First-principles data

With GGA-PBEsol, we obtain for a nickel dopant on a cobalt site (14-fold site) in Co₄Hf₅Zr in P4/mmm, no. 123 (1 out of 16) (remark: doubtful) a total spin magnetic moment of the cell of 6.074 μB.

With GGA-PBEsol, we obtain for a chromium dopant on a scandium site (site 3 of 3) in B-type O₃Sc₂ in C2/m, no. 12 (1 out of 12) a total spin magnetic moment of the cell of 3 μB and a highest spin moment of any atom of 2.458 μB.

Calculations on an indium dopant on a lead site in CdCsKPb in Ama2, no. 40 (1 out of 8) with GGA-PBEsol yield a total spin magnetic moment of the cell of 1 μB and a highest spin moment of any atom of 0.121 μB.

Calculations on a silicon dopant on a phosphorus site (next to 4 Al) in Al₅As₄In₂P₃ in R3m, no. 160 (1 out of 9) with GGA-PBEsol (remark: doubtful: it relaxed to a cell whose proportions differ from the given one's by over 8%) yield a total spin magnetic moment of the cell of 0.961 μB and a highest spin moment of any atom of 0.132 μB.

With r2SCAN+rVV10, we obtain for a neutral Sc vacancy (14-fold site) in Sc6NiGa2 in P-62m (27-atom cell) (remark: doubtful) a total spin magnetic moment of the cell of 5.489 μB.

Calculations on Ge substituting for N (site 1 of 2) in Zn3N2 in Ia-3 (1 in 16) with LDA (remark: doubtful) yield a total spin magnetic moment of the cell of 0.470 μB and a highest spin moment of any atom of 0.188 μB.

Calculations on a neutral Te-on-Br antisite in Sr2TeBr2 in R-3m (35-atom cell) with rVV10 yield a total spin magnetic moment of the cell of 1 μB and a highest spin moment of any atom of 0.542 μB.

Calculations on a neutral barium vacancy (site 1 of 3) in Ba₃MgNbO₉Ta in P3m1, no. 156 (simulation box of 30 atoms) with r²SCAN yield a total spin magnetic moment of the cell of 2 μB and a highest spin moment of any atom of 0.399 μB.

Calculations on neutral copper at an interstitial site in HfO₄Zr in I4₁md, no. 109 (simulation box of 24 atoms) with r2SCAN+D3(BJ) yield a total spin magnetic moment of the cell of 1 μB and a highest spin moment of any atom of 0.130 μB.

Calculations on a nitrogen dopant on an oxygen site (2-fold site) in MnO₄Se in Pnma, no. 62 (3.12% N doping) with GGA-PBEsol (remark: not the ground state) yield a total spin magnetic moment of the cell of 39 μB and a highest spin moment of any atom of 4.157 μB.

Calculations on a neutral scandium vacancy (site 3 of 3) in GaIn₂N₆Sc₃ in Amm2, no. 38 (simulation box of 24 atoms) with WC (remark: doubtful: the moment doesn't fit the electron count, so bands are partly filled on this k-mesh) yield a total spin magnetic moment of the cell of 1.595 μB and a highest spin moment of any atom of 0.339 μB.

With LDA, we obtain for an antimony dopant on a lead site in Br₆GePb₂ in P3̄1m, no. 162 (1 out of 6) (remark: doubtful: the cell's symmetry or starting geometry may have kept it from a lower structure) a total spin magnetic moment of the cell of 0.499 μB and a highest spin moment of any atom of 0.132 μB.

With HSE, we obtain for a neutral oxygen vacancy (next to 2 Hf) in Eu₂Hf₂O₇ pyrochlore (simulation box of 44 atoms) a total spin magnetic moment of the cell of 50 μB and a highest spin moment of any atom of 6.233 μB.

With HSE, we obtain for an iron dopant on a copper site in quadruple perovskite CeCu₃Mn₄O₁₂ (1 out of 6) (remark: doubtful) a total spin magnetic moment of the cell of 23.49 μB and a highest spin moment of any atom of 3.334 μB.

With GGA-PBEsol, we obtain for a neutral aluminum vacancy (site 2 of 4) in Al₄AsInP₄ in Imm2, no. 44 (simulation box of 30 atoms) (remark: doubtful) a total spin magnetic moment of the cell of 0.479 μB and a highest spin moment of any atom of 0.082 μB.

Calculations on a tungsten dopant on a cobalt site in AlCoMn₂ in F4̄3m, no. 216 (12.5% W doping) with BEEF-vdW yield a total spin magnetic moment of the cell of 55.08 μB and a highest spin moment of any atom of 3.171 μB.

Calculations on Cr substituting for Hf (site 1 of 2) in CaHf4S8 in R-3m (1 in 8) with HSE yield a total spin magnetic moment of the cell of 3.857 μB and a highest spin moment of any atom of 3.570 μB.

With GGA-PBEsol, we obtain for a nitrogen dopant on an oxygen site in Li₆O₆U in R3̄m, no. 166 (1 out of 24) a total spin magnetic moment of the cell of 1 μB and a highest spin moment of any atom of 0.360 μB.

Calculations on a neutral iodine vacancy (site 2 of 2) in BiI₆Na₂Tl in R3, no. 146 (simulation box of 30 atoms) with GGA-PBEsol yield a total spin magnetic moment of the cell of 1 μB and a highest spin moment of any atom of 0.416 μB.

Calculations on Gd substituting for Sc in 2H-ScCuO2 in P63/mmc (1 in 8) with PBEsol+SOC yield a total spin magnetic moment of the cell of 6.954 μB, a highest spin moment of any atom of 6.701 μB and a highest atom-resolved orbital moment mL in absolute value of 0.023 μB.

Calculations on Be substituting for In in InGaZnO4 in R3m (1 in 4) with r²SCAN (remark: doubtful) yield a total spin magnetic moment of the cell of 0.767 μB and a highest spin moment of any atom of 0.185 μB.

Calculations on a silicon dopant on a nitrogen site in Cl₃La₄NS₃ in P6₃mc, no. 186 (1 out of 4) with r²SCAN yield a total spin magnetic moment of the cell of 1 μB and a highest spin moment of any atom of 0.383 μB.

With r2SCAN+D3(BJ)-ATM, we obtain for a cadmium dopant on a copper site in AlCuSe₂ in P4₂/m, no. 84 (1 out of 8) a total spin magnetic moment of the cell of 1 μB and a highest spin moment of any atom of 0.281 μB.

With HSE, we obtain for a tin dopant on an antimony site in Al₂Ga₂P₃Sb in Amm2, no. 38 (1 out of 4) (remark: doubtful) a total spin magnetic moment of the cell of 0.000 μB and a highest spin moment of any atom of 0.000 μB.